Calculated properties

| compound | space group | theory | remark | result |
|---|---|---|---|---|
| Hf2ZrNi4Sb4 | I-42m | DFT-r2SCAN | signs depend on the cell's orientation | nonlinear optical coefficient d14 -121 pm/V |
| orthorhombic CsIO3 (cesium iodate) | Pmn21 | DFT-r2SCAN | signs depend on the cell's orientation | nonlinear optical coefficient d33 5.38 pm/V; nonlinear optical coefficient d31 5.29 pm/V; nonlinear optical coefficient d32 0.04 pm/V |
| Sr4Bi2O | I4mm | DFT-r2SCAN | signs depend on the cell's orientation | nonlinear optical coefficient d31 -8.88 pm/V; nonlinear optical coefficient d33 5.99 pm/V |
| hexagonal Er3CuSiS7 | P63 | DFT-r2SCAN | signs depend on the cell's orientation | nonlinear optical coefficient d33 6.92 pm/V; nonlinear optical coefficient d31 0.42 pm/V |